Calculated properties

## tetragonal ordered SnSi$_{1.5}$Ge$_{1.5}$C(100) slab (I$\bar{4}$m2, #119), 3.7 Å slab
DFT (PBEsol) results
avg. NN distance r$_{NN}$: 2.220 Å
distance between the top and bottom atomic planes of the slab: 4.082 Å
minimum nearest-neighbour distance: 1.793 Å

## CaPd2Sn (P63/mmc), (10-10) surface, 3.9 Å film
DFT (r2SCAN) results
avg. NN distance r$_{NN}$: 2.697 Å
distance between the top and bottom atomic planes of the slab: 2.634 Å
minimum nearest-neighbour distance: 2.679 Å

## rhombohedral strontium fluorotitanate (SrTiF$_6$) (R$\bar{3}$m, #166), (11$\bar{2}$0) surface plane, 14.3 Å slab
hybrid DFT (HSE06) results
avg. NN distance r$_{NN}$: 1.953 Å
distance between the top and bottom atomic planes of the slab: 13.54 Å
minimum nearest-neighbour distance: 1.818 Å

## hexagonal platinum (Pt) (P6$_3$/mmc, #194), (0001) surface plane, 11.5 Å slab
DFT (r2SCAN) results
avg. NN distance r$_{NN}$: 2.756 Å
distance between the top and bottom atomic planes of the slab: 9.315 Å
minimum nearest-neighbour distance: 2.756 Å

## rhombohedral Pt-Au compound Pt$_3$Au$_2$(0001) slab (R$\bar{3}$m, #166), 11.6 Å slab
DFT (r2SCAN) results
avg. NN distance r$_{NN}$: 2.815 Å
distance between the top and bottom atomic planes of the slab: 9.497 Å
minimum nearest-neighbour distance: 2.815 Å

## LaY4Ag (P4/mmm), (110) surface, 10.1 Å film
DFT (r2SCAN) results
avg. NN distance r$_{NN}$: 3.247 Å
distance between the top and bottom atomic planes of the slab: 7.401 Å
minimum nearest-neighbour distance: 3.007 Å

## trigonal ordered ZnS$_{0.25}$Se$_{0.75}$(11$\bar{2}$0) slab (P3m1, #156), 3.9 Å slab
hybrid DFT (HSE06) results
avg. NN distance r$_{NN}$: 2.337 Å
distance between the top and bottom atomic planes of the slab: 2.395 Å
minimum nearest-neighbour distance: 2.258 Å

## orthorhombic BiSbS$_2$I$_2$ (Pmn2$_1$, #31), isolated sheet, layer count 2
r²SCAN+D3(BJ) results
avg. NN distance r$_{NN}$: 2.743 Å
vertical distance between the top and bottom atoms: 15.55 Å
avg. interlayer spacing: 8.593 Å

## orthorhombic Ag-Cu compound Ag$_5$Cu$_4$(010) slab (Fmm2, #42), 17.6 Å slab
DFT (r2SCAN) results
avg. NN distance r$_{NN}$: 2.596 Å
distance between the top and bottom atomic planes of the slab: 15.86 Å
minimum nearest-neighbour distance: 2.436 Å

## tetragonal NdTeCl(001) slab (P4/nmm, #129), 8.0 Å slab
DFT (PBEsol) results
avg. NN distance r$_{NN}$: 3.037 Å
distance between the top and bottom atomic planes of the slab: 5.958 Å
minimum nearest-neighbour distance: 2.904 Å

## orthorhombic ytterbium dibromide (YbBr$_2$) (Pnnm, #58), (010) surface plane, 6.8 Å slab
hybrid DFT (HSE06) results
avg. NN distance r$_{NN}$: 2.799 Å
distance between the top and bottom atomic planes of the slab: 5.937 Å
minimum nearest-neighbour distance: 2.791 Å

## Ti3V, (110) film, about 11 Å thick, with Hf for the outermost Ti
DFT (PBEsol) results
avg. NN distance r$_{NN}$: 2.639 Å
vertical distance between the top and bottom atoms: 9.676 Å
distance from a substituent to the closest unsubstituted atom of the slab: 2.725 Å

## Mg2PdSn2 (I41/amd), (001) surface, 9.8 Å film
DFT (r2SCAN) results
avg. NN distance r$_{NN}$: 2.751 Å
distance between the top and bottom atomic planes of the slab: 8.039 Å
minimum nearest-neighbour distance: 2.712 Å

## LaVO4 (P4/nbm), (100) surface, 8.6 Å film
hybrid DFT (HSE06) results
avg. NN distance r$_{NN}$: 1.835 Å
distance between the top and bottom atomic planes of the slab: 7.581 Å
minimum nearest-neighbour distance: 1.679 Å

## orthorhombic barium copper oxide (Ba$_2$CuO$_3$) (Immm, #71), (100) surface plane, 3.8 Å slab
DFT (r2SCAN) results
avg. NN distance r$_{NN}$: 2.125 Å
distance between the top and bottom atomic planes of the slab: 2.692 Å
minimum nearest-neighbour distance: 1.919 Å

## Y3Ag2In (P4/mmm), (101) surface, 3.4 Å film
DFT (r2SCAN) results
avg. NN distance r$_{NN}$: 3.033 Å
distance between the top and bottom atomic planes of the slab: 2.592 Å
minimum nearest-neighbour distance: 3.003 Å

## monoclinic gallium aluminum arsenide (Ga$_2$AlAs$_3$) (Cc, #9), (010) surface plane, 10.4 Å slab
hybrid DFT (HSE06) results
avg. NN distance r$_{NN}$: 2.421 Å
distance between the top and bottom atomic planes of the slab: 8.629 Å
minimum nearest-neighbour distance: 2.357 Å

## hexagonal ordered YAs$_{0.5}$Sb$_{0.5}$(11$\bar{2}$0) slab (P6$_3$/mmc, #194), 8.3 Å slab
DFT (r2SCAN) results
avg. NN distance r$_{NN}$: 2.865 Å
distance between the top and bottom atomic planes of the slab: 6.675 Å
minimum nearest-neighbour distance: 2.817 Å

## Ta-Pd compound TaPd$_2$, (001) thin film, ca. 12 Å thick, outermost palladium exchanged for nickel
DFT (PBEsol) results
avg. NN distance r$_{NN}$: 2.620 Å
vertical distance between the top and bottom atoms: 10.68 Å
distance from a substituent to the closest unsubstituted atom of the slab: 2.541 Å

## tetragonal calcium aluminum nitride (Ca$_4$Al$_2$N) (I4$_1$/amd, #141), (110) surface plane, 8.5 Å slab
DFT (r2SCAN) results
avg. NN distance r$_{NN}$: 2.421 Å
distance between the top and bottom atomic planes of the slab: 7.564 Å
minimum nearest-neighbour distance: 2.182 Å

## Hf2SeTe3 (Pm), sheet, 1 layer
r²SCAN+D3(BJ) results
avg. NN distance r$_{NN}$: 2.776 Å
vertical distance between the top and bottom atoms: 3.557 Å
lattice parameter along the a axis: 3.933 Å
cell length b: 6.798 Å

## Ti-Sn compound Ti$_2$Sn, (10$\bar{1}$0) thin film, ca. 8 Å thick, outermost tin exchanged for silicon
DFT (PBEsol) results
avg. NN distance r$_{NN}$: 2.630 Å
vertical distance between the top and bottom atoms: 6.657 Å
distance from a substituent to the closest unsubstituted atom of the slab: 2.492 Å

## tetragonal Zn$_2$HgSSe$_2$(100) slab (I$\bar{4}$m2, #119), 8.0 Å slab
hybrid DFT (HSE06) results
avg. NN distance r$_{NN}$: 2.403 Å
distance between the top and bottom atomic planes of the slab: 6.641 Å
minimum nearest-neighbour distance: 2.286 Å

## MgPbSnS3 (P3m1), (11-20) surface, 7.9 Å film
DFT (PBEsol) results
avg. NN distance r$_{NN}$: 2.559 Å
distance between the top and bottom atomic planes of the slab: 6.491 Å
minimum nearest-neighbour distance: 2.450 Å

## tetragonal Ru-Pt-Al compound Ru$_2$PtAl$_3$(101) slab (P4/mmm, #123), 8.6 Å slab
DFT (r2SCAN) results
avg. NN distance r$_{NN}$: 2.497 Å
distance between the top and bottom atomic planes of the slab: 7.314 Å
minimum nearest-neighbour distance: 2.444 Å

## cubic thallium(I) astatide (TlAt) (Fm$\bar{3}$m, #225), (001) surface plane, 14.0 Å slab
hybrid DFT (HSE06) results
avg. NN distance r$_{NN}$: 3.460 Å
distance between the top and bottom atomic planes of the slab: 10.68 Å
minimum nearest-neighbour distance: 3.440 Å

## rhombohedral V-Ru-Ga compound V$_3$Ru$_2$Ga$_2$(10$\bar{1}$1) slab (R$\bar{3}$m, #166), 3.6 Å slab
DFT (r2SCAN) results
avg. NN distance r$_{NN}$: 2.433 Å
distance between the top and bottom atomic planes of the slab: 3.094 Å
minimum nearest-neighbour distance: 2.262 Å

## hexagonal titanium gold indium carbide (Ti$_4$AuInC$_2$) (P$\bar{6}$m2, #187), (11$\bar{2}$0) surface plane, 7.7 Å slab
DFT (r2SCAN) results
avg. NN distance r$_{NN}$: 2.258 Å
distance between the top and bottom atomic planes of the slab: 6.583 Å
minimum nearest-neighbour distance: 2.007 Å

## orthorhombic Mg-Y-Pd compound Mg$_2$YPd(001) slab (Cmcm, #63), 8.2 Å slab
DFT (r2SCAN) results
avg. NN distance r$_{NN}$: 2.778 Å
distance between the top and bottom atomic planes of the slab: 7.240 Å
minimum nearest-neighbour distance: 2.673 Å

## tetragonal Sr-Pd-Au-Sn compound SrPdAuSn$_2$(100) slab (P4/nmm, #129), 4.7 Å slab
DFT (r2SCAN) results
avg. NN distance r$_{NN}$: 2.770 Å
distance between the top and bottom atomic planes of the slab: 2.894 Å
minimum nearest-neighbour distance: 2.645 Å

## hexagonal lanthanum gold silicide (LaAuSi) (P$\bar{6}$m2, #187), (11$\bar{2}$0) surface plane, 6.5 Å slab
DFT (r2SCAN) results
avg. NN distance r$_{NN}$: 2.690 Å
distance between the top and bottom atomic planes of the slab: 4.572 Å
minimum nearest-neighbour distance: 2.467 Å

## V2MoCr (P4/mmm), (110) surface, 6.3 Å film
DFT (r2SCAN) results
avg. NN distance r$_{NN}$: 2.502 Å
distance between the top and bottom atomic planes of the slab: 4.378 Å
minimum nearest-neighbour distance: 2.447 Å